Simulation summary

## Ti2SnO6 [Ima2, #46]
r2SCAN results
remark: doubtful
hole mass (harmonic mean over directions): 4.914 m_e

## B7N2P4As [R3m, #160]
AM05 results
hole mass (harmonic mean over directions): 0.330 m_e

## LuIn2GaN4 [P3m1, #156]
r2SCAN results
hole mass (harmonic mean over directions): 0.629 m_e

## Sr2CdB2O6 [C2/m, #12]
r2SCAN results
remark: doubtful
hole mass (harmonic mean over directions): 1.585 m_e

## Li2MgHgF6 [R3]
rev-vdW-DF2 results
hole mass (harmonic mean over directions): 3.681 m_e

## Zn3Mg3Se5Te [P3m1, #156]
TASK results
hole mass (harmonic mean over directions): 0.544 m_e

## Mg2ZnCdHf2O8 [Imm2]
PBEsol results
remark: doubtful
hole mass (harmonic mean over directions): 1.003 m_e

## Ba2LuAsO6 [Fm-3m, #225]
HSE06 results
remark: doubtful
hole mass (harmonic mean over directions): 1.468 m_e

## Be4Mg3Se2Te5 [R3m, #160]
AM05 results
hole mass (harmonic mean over directions): 0.464 m_e

## KLu2NbO6 [R3, #146]
r2SCAN+D3(BJ)-ATM results
remark: doubtful
hole mass (harmonic mean over directions): 2.576 m_e

## Ga4P2AsSb [I-42m, #121]
r2SCAN+rVV10 results
hole mass (harmonic mean over directions): 0.160 m_e

## CsAuH3 [I4/mmm, #139]
PBEsol results
hole mass (harmonic mean over directions): 0.495 m_e
shear modulus (Hill average): 7.99 GPa
Young's modulus (Hill average): 20.44 GPa
elastic constant C11: 28.50 GPa
elastic constant C12: 4.88 GPa
elastic constant C13: 11.98 GPa

## CaIn2Te4 [I4/m, #87]
mBEEF results
hole mass (harmonic mean over directions): 0.614 m_e

## Ba2Ag5SbSe5S [Cm]
BEEF-vdW results
hole mass (harmonic mean over directions): 0.896 m_e

## CdMgZnSSe2 [Cc]
PBEsol results
hole mass (harmonic mean over directions): 0.338 m_e
shear modulus (Hill average): 19.57 GPa
Young's modulus (Hill average): 52.72 GPa
highest zone-centre vibration of the computed cell: 337.5 cm⁻¹
energy of mixing from CdZn2SSe2 and CdMg2SSe2 in the Imm2 structure: 4.658 meV/atom
Poisson's ratio (Hill average): 0.347

## InGaV2O8 [C2/m, #12]
AM05 results
hole mass (harmonic mean over directions): 1.899 m_e

## LiAgGa2Se4 [I-42m, #121]
r2SCAN+D3(BJ) results
remark: doubtful
hole mass (harmonic mean over directions): 0.445 m_e

## LaLi5F8 [I-4m2]
PBEsol results
remark: doubtful
hole mass (harmonic mean over directions): 3.861 m_e

## Ca2MgS3 [P-3m1]
r2SCAN results
hole mass (harmonic mean over directions): 0.559 m_e

## ordered Mg0.2Cd0.8Te [I-4m2, #119]
SCAN results
hole mass (harmonic mean over directions): 0.256 m_e

## BeCd2Hg2Te5 [P1]
PBEsol results
hole mass (harmonic mean over directions): 0.118 m_e
highest zone-centre vibration of the computed cell: 421.9 cm⁻¹
energy of mixing from BeCd4Te5 and BeHg4Te5 in the I-4 structure: 1.834 meV/atom

## Sr2PbS3 [P-3m1, #164]
PBEsol results
hole mass (harmonic mean over directions): 0.439 m_e
shear modulus (Hill average): 32.81 GPa
Young's modulus (Hill average): 82.22 GPa
elastic constant C11: 95.56 GPa
elastic constant C12: 28.72 GPa

## Sc4S3O3 [C2, #5]
LDA results
hole mass (harmonic mean over directions): 0.635 m_e

## KRb2TlCl6 [R-3, #148]
PBEsol results
hole mass (harmonic mean over directions): 2.477 m_e
shear modulus (Hill average): 3.91 GPa
Young's modulus (Hill average): 10.78 GPa
Poisson's ratio (Hill average): 0.380
longitudinal speed of sound in a polycrystal: 2.500 km/s

## Cs2TeICl5 [I4mm, #107]
PBEsol results
hole mass (harmonic mean over directions): 1.584 m_e
shear modulus (Hill average): 5.91 GPa
Young's modulus (Hill average): 14.95 GPa
highest zone-centre vibration of the computed cell: 263.8 cm⁻¹
Poisson's ratio (Hill average): 0.264
longitudinal speed of sound in a polycrystal: 2.210 km/s

## TaRuBi [F-43m, #216]
r2SCAN results
hole mass (harmonic mean over directions): 0.639 m_e

## RbAg2CuS2 [I4/mmm, #139]
PBEsol results
remark: doubtful: the gap is so narrow that the bands may be inverted
hole mass (harmonic mean over directions): 0.765 m_e

## Al4NP3 [Amm2, #38]
TASK results
hole mass (harmonic mean over directions): 0.384 m_e

## RbMgCsF4 [I4mm, #107]
rev-vdW-DF2 results
hole mass (harmonic mean over directions): 2.245 m_e

## K2HfBrI5 [I4mm, #107]
r2SCAN+SOC results
hole mass (harmonic mean over directions): 0.697 m_e

## ordered Hf0.25Zr0.75O2 [P1, #1]
LDA results
remark: doubtful
hole mass (harmonic mean over directions): 2.611 m_e

## RbClF2 [R-3m, #166]
PBEsol results
remark: doubtful
hole mass (harmonic mean over directions): 3.687 m_e